Computed values

Within r2SCAN+rVV10, Be₂Cl₈NaTl₃ in P-3m1 is found to have a mean Bader charge (Na) of 0.88 e, a mean Bader charge (Tl) of 0.79 e, a mean Bader charge (Be) of 1.73 e and a mean Bader charge (Cl) of -0.84 e.
Sr4Pt9Al24 in P-1 was studied in r²SCAN, where its nearest neighbours (Pt–Al) equals 2.52 Å and its nearest neighbours (Sr–Al) equals 3.13 Å.
Within HSE, C₁₀H₁₂CdN₁₀O₁₂ in P-1 is found to have a calculated band gap of 4.58 eV.
CeN₂SbU in I4mm was studied in HSE, where its calculated band gap equals 0.00 eV.
Within r2SCAN+rVV10, C₁₀H₇N₃O in P-1 is found to have an energy of formation of -0.04 eV/atom.
Br₄I₂K₂Nb in C2/m was studied in HSE, where its sizes of the largest moments within atomic spheres (Nb) equals 0.69 μB.
NiPt₄V₃ in Pmmm was studied in r²SCAN, where its states at the Fermi level per eV per atom of its element (V 3d) equals 1.13, its states at the Fermi level per eV per atom of its element (Ni 3d) equals 0.96 and its states at the Fermi level per eV per atom of its element (Pt 5d) equals 0.35.
Pr2H4S in R-3m was studied in r²SCAN, where its electron density of states mass equals 1.9 m_e, its effective density of conduction states at 300 K equals 6.6e+19 per cm³, its distance to the next conduction band equals 0.00 eV, its hole mass equals 0.19 m_e, its hole density of states mass equals 0.29 m_e and its effective density of valence states at 300 K equals 3.9e+18 per cm³.
Ge₄Ir₃Pt in Pm was studied in r²SCAN, where its energy of formation equals -0.40 eV/atom.
Fr4Ca3Br10 in I4/mmm was studied in r2SCAN+rVV10, where its electron density of states mass equals 0.38 m_e, its effective density of conduction states at 300 K equals 5.9e+18 per cm³, its distance to the next conduction band equals 0.38 eV, its hole mass equals 4.2 m_e, its hole density of states mass equals 8.7 m_e and its effective density of valence states at 300 K equals 6.4e+20 per cm³.
Within r²SCAN, CaCuZn₂ in Cmcm is found to have a width of hyperbolic range of 0.00 eV and a mean interband ε2 from 800 to 2500 nm of 37.
Within r²SCAN, CdK₂O₇P₂ in C2/c is found to have a field gradient Vzz (P) of 6.57 ×10²¹ V/m² and a field gradient's asymmetry (P) of 0.15.